Computed values

With ωB97M-V//ωB97X-D3(BJ), we obtain for the unimolecular decomposition of BCl2(NH2)(g) to BCl(NH2)(g) and Cl(g) (remark: not checked against measurements) a bond dissociation energy at 0 K of 5.27 eV.

With B2GP-PLYP-D3(BJ)//ωB97X-D3(BJ), we obtain for the gas-phase dissociation CH2NH2 → CH2=NH + H (parent molecule: aminomethyl radical) (remark: not checked against measurements) a bond dissociation energy at 0 K of 1.59 eV.

With r²SCAN-D4//ωB97X-D3(BJ), we obtain for the gas-phase dissociation GaMePh → GaMe + Ph (remark: not checked against measurements) a bond dissociation energy at 0 K of 1.85 eV.

With PBE0-D3(BJ)//ωB97X-D3(BJ), we obtain for the unimolecular decomposition of InBrI(g) to InI(g) and Br(g) (remark: not checked against measurements) a bond dissociation energy at 0 K of 1.64 eV.

With r²SCAN-D4//ωB97X-D3(BJ), we obtain for the gas-phase dissociation RhCp(C2H4)(CO) → RhCp(CO) + C2H4 (remark: not checked against measurements; a ground state's spin is unsure) a bond dissociation energy at 0 K of 2.18 eV.

Calculations on the unimolecular decomposition of (SiF3)2O(g) to SiF3OSiF2(g) and F(g) (parent molecule: hexafluorodisiloxane) with r²SCAN-D4//ωB97X-D3(BJ) (remark: not checked against measurements) yield a bond dissociation energy at 0 K of 6.86 eV.

With PBE0-D3(BJ)//ωB97X-D3(BJ), we obtain for the gas-phase dissociation CBrI2 → CBrI + I (remark: not checked against measurements) a bond dissociation energy at 0 K of 2.03 eV.

Calculations on the unimolecular decomposition of COBr2(g) to COBr(g) and Br(g) with ωB97M-V//ωB97X-D3(BJ) (remark: not checked against measurements) yield a bond dissociation energy at 0 K of 2.28 eV.

With PBE0-D3(BJ)//ωB97X-D3(BJ), we obtain for the gas-phase dissociation SeCl(SMe) → Se(SMe) + Cl (remark: not checked against measurements) a bond dissociation energy at 0 K of 2.39 eV.

Calculations on the unimolecular decomposition of IrH2Cl2(g) to IrH2Cl(g) and Cl(g) with PBE0-D3(BJ)//ωB97X-D3(BJ) (remark: not checked against measurements) yield a bond dissociation energy at 0 K of 3.52 eV.

With CCSD(T)//ωB97X-D3(BJ), we obtain for gas-phase InCl3(OH2) fragmentation yielding InCl3 and H2O (remark: not checked against measurements) a bond dissociation energy at 0 K of 0.80 eV.

Calculations on the gas-phase dissociation MgCl(SMe) → MgCl + SMe with PBE0-D3(BJ)//ωB97X-D3(BJ) (remark: not checked against measurements) yield a bond dissociation energy at 0 K of 3.03 eV.

With ωB97M-V//ωB97X-D3(BJ), we obtain for the gas-phase dissociation HfH(iPr)3 → Hf(iPr)3 + H (remark: not checked against measurements) a bond dissociation energy at 0 K of 3.66 eV.

Calculations on the gas-phase dissociation RuCp(SiH3)(CO) → RuCp(SiH3) + CO with r²SCAN-D4//ωB97X-D3(BJ) (remark: not checked against measurements) yield a bond dissociation energy at 0 K of 3.19 eV.

Calculations on the gas-phase dissociation InMe2(dmp) → InMe(dmp) + CH3 (dmp: 3-dimethylaminopropyl) with B2GP-PLYP-D3(BJ)//ωB97X-D3(BJ) (remark: not checked against measurements) yield a bond dissociation energy at 0 K of 2.76 eV.

Calculations on the gas-phase dissociation AsOF3 → AsF3 + O with CCSD(T)//ωB97X-D3(BJ) (remark: not checked against measurements) yield a bond dissociation energy at 0 K of 2.96 eV.

With PBE0-D3(BJ)//ωB97X-D3(BJ), we obtain for the gas-phase dissociation Hf(iPr)Cl3 → HfCl3 + iPr (remark: not checked against measurements) a bond dissociation energy at 0 K of 2.93 eV.

Calculations on the gas-phase dissociation WOCl4(NHMe2) → WOCl3(NHMe2) + Cl with PBE0-D3(BJ)//ωB97X-D3(BJ) (remark: not checked against measurements) yield a bond dissociation energy at 0 K of 2.34 eV.

Calculations on the unimolecular decomposition of H2NCH2CH2NH2(g) to NH2CH2CH2NH(g) and H(g) (parent molecule: ethylenediamine) with r²SCAN-D4//ωB97X-D3(BJ) (remark: not checked against measurements) yield a bond dissociation energy at 0 K of 3.97 eV.

With CCSD(T)//ωB97X-D3(BJ), we obtain for the unimolecular decomposition of ReO2F(g) to ReOF(g) and O(g) (remark: not checked against measurements; some of this molecule's thresholds have a large triples correction) a bond dissociation energy at 0 K of 6.96 eV.

With B2GP-PLYP-D3(BJ)//ωB97X-D3(BJ), we obtain for the gas-phase dissociation WF5(OtBu) → WF5 + OtBu (remark: not checked against measurements) a bond dissociation energy at 0 K of 4.37 eV.

Calculations on the unimolecular decomposition of ReOCl(g) to ReCl(g) and O(g) with CCSD(T)//ωB97X-D3(BJ) (remark: not checked against measurements; some of this molecule's thresholds have a large triples correction; a ground state's spin is unsure) yield a bond dissociation energy at 0 K of 6.62 eV.

With B2GP-PLYP-D3(BJ)//ωB97X-D3(BJ), we obtain for the gas-phase dissociation Rh(acac)(cod) → Rh(cod) + acac (acac: acetylacetonato, cod: 1,5-cyclooctadiene) (remark: not checked against measurements) a bond dissociation energy at 0 K of 4.51 eV.

With PBE0-D3(BJ)//ωB97X-D3(BJ), we obtain for the gas-phase dissociation B(OMe)2 → B(OMe) + OCH3 (remark: not checked against measurements) a bond dissociation energy at 0 K of 3.72 eV.